Simulation summary

PET-OMAD-S (machine-learned potential) run on Al3BAs4 (space group R3m), (11-20) surface, 3.8 Å film finished: surface energy = 0.55 J/m2
SevenNet-0 (machine-learned potential) run on (100) rutile O2V surface, t_film = 4.6 Å finished: surface energy = 0.65 J/m2
r²SCAN run on BaWO4 (space group I41/amd), (110) surface, 5.7 Å film finished: surface energy = 0.43 J/m2
LDA run on (11-20) ClLi4N surface (space group #166), t_film = 7.2 Å (remark: doubtful: it includes the strain energy of another functional's geometry) finished: surface energy = 0.66 J/m2
rev-vdW-DF2 run on (001) orthorhombic BCr surface, t_film = 4.3 Å (remark: doubtful: it includes the strain energy of another functional's geometry) finished: surface energy = 4.24 J/m2
optB88-vdW run on (110) CNTi2 surface (space group #123), t_film = 6.4 Å (remark: doubtful: it includes the strain energy of another functional's geometry) finished: surface energy = 1.74 J/m2
MACE-MPA-0+D3(BJ) (machine-learned potential) run on (110) O4SiZr surface (space group #216), t_film = 8.8 Å finished: surface energy = 1.30 J/m2
PBE run on MoSi2-type Ti2Zn (space group I4/mmm), (001) surface, 21.4 Å film (remark: doubtful: it includes the strain energy of another functional's geometry) finished: surface energy = 2.28 J/m2
SevenNet-0 (machine-learned potential) run on fcc La (space group Fm-3m), (110) surface, 10.9 Å film finished: surface energy = 0.44 J/m2
LAK run on (110) CrMgO4 surface (space group #141), t_film = 9.4 Å (remark: doubtful: it includes the strain energy of another functional's geometry) finished: surface energy = 0.74 J/m2
LDA run on (001) rock-salt NSc surface, t_film = 17.9 Å (remark: doubtful: it includes the strain energy of another functional's geometry) finished: surface energy = 1.53 J/m2
r²SCAN run on (11-20) ordered Ta0.5Nb0.5C surface (space group #166), t_film = 4.7 Å finished: surface energy = 3.46 J/m2